* bare (110) face of GaAs, surface As atom (bonded to 3 Ga, and to C of the adsorbate; 0.4 Å below the adsorbate-free surface's top heavy atom) beside intact adsorbed hexafluoroacetylacetone (enol), surface coverage 0.74 nm⁻²: r2SCAN+rVV10 shortest bond length As-Ga 2.45 Å, longest bond length As-Ga 2.46 Å, bond length As-C (to the adsorbate) 2.05 Å